Q: What does r²SCAN+rVV10 give for Co3RhSi8 [Pm-3m] (remark: doubtful: it includes the strain energy of another functional's geometry)?
A: The E_mix (ref. CoSi2 and RhSi2, both Fm-3m) is 5.891 meV/atom.